DFT results

Q: What does PBEsol give for randomly placed Zn atoms on Al sites in Al [Fm-3m] (12.0 per 100 lattice sites)?
A: The shortest Zn–Zn distance is 2.77 Å, the minimum Zn–Al nearest-neighbor distance is 2.77 Å and the shortest Al–Al distance is 2.78 Å.